DFT-PBEsol predicts that ordered Hf₀.₅Ti₀.₅O₂(0 1 0) surface (space group No. 7) (15.8 Å thick layer) has an electron affinity χ of 4.81 eV.
DFT (LDA) gives the V_In (q = 0) defect (site 3 of 3) in ordered In₁.₅Al₀.₅O₃ (space group No. 146) (simulation box of 40 atoms) a mean outward NN displacement Δr around the defect of 0.156 angstrom and a largest displacement of a host atom of 0.185 angstrom.